[r2SCAN+rVV10] Hf3SnO8 (space group P1), (-111) surface: surface energy = 1.6 J/m^2
[r2SCAN meta-GGA] La2ZnAs4 (space group I-4m2, tetragonal): ρ_calc = 6.38 g/cc, decomposition energy ΔEd (compound minus competing phases) = 66 meV atom⁻¹, cohesive energy (E_coh) = 4.05 eV/atom, D(EF) = 0.30 per eV per atom
[r2SCAN+rVV10] Li2CdGeTe4 (space group I-42m, tetragonal): elastic shear modulus = 12 GPa, Young's modulus of elasticity = 31 GPa
[r2SCAN meta-GGA] Fe4CoAl (110) (space group P4/mmm, tetragonal): workfunction = 4.8 eV
[Meep, on r2SCAN] L12 Fe3Ga: extinction ratio of the wire grid at 365 nm = 23.7 dB, 365 nm transmittance as a wire-grid polarizer = 66 %
[r2SCAN meta-GGA] LaMnSi (space group P4/nmm, tetragonal): mean atomic volume = 22 A^3/atom
[r2SCAN+rVV10] Bi3Te2Se2 (space group C2/m, monoclinic): formation energy per atom = -0.3 eV/atom
[r2SCAN+U] BaZnV2O7 (space group P21/c): low-frequency dielectric constant = 12